Crystal, Space group, System, Method, Result
cubic zinc monosulfide, -, As-on-S substitution, DD-RSH-CAM, "r_min(As–S), charge state q = +2 2.28 Å; Δr(As) from the lattice site, q = +2 0.63 Å; r_min(As–Zn), charge state q = +1 2.45 Å; Δr(As) from the lattice site, q = +1 0.09 Å; r_min(As–Zn), charge state q = 0 2.38 Å; Δr(As) from the lattice site, q = 0 0.07 Å"
2H-MoS2, P63/mmc, As on Mo's site, DFT-HSE06, "r_min(As–S), charge state q = 0 2.39 Å; Δr(As) from the lattice site, q = 0 0.06 Å; r_min(As–S), charge state q = -1 2.37 Å; Δr(As) from the lattice site, q = -1 0.25 Å; r_min(As–S), charge state q = -2 2.44 Å; Δr(As) from the lattice site, q = -2 0.01 Å"
hawleyite (cadmium monosulfide), -, As-on-S substitution, DFT-HSE06, "r_min(As–S), charge state q = +5 2.26 Å; Δr(As) from the lattice site, q = +5 2.23 Å; r_min(As–S), charge state q = +3 2.28 Å; Δr(As) from the lattice site, q = +3 1.68 Å; r_min(As–S), charge state q = +1 2.35 Å; Δr(As) from the lattice site, q = +1 0.70 Å"
cubic ordered ZnSe0.25S0.75, "P-43m, No. 215", "As-on-Se substitution, an ordered alloy", DFT-HSE06, "r_min(As–S), charge state q = +1 2.37 Å; Δr(As) from the lattice site, q = +1 0.70 Å; r_min(As–Zn), charge state q = 0 2.39 Å; Δr(As) from the lattice site, q = 0 0.06 Å"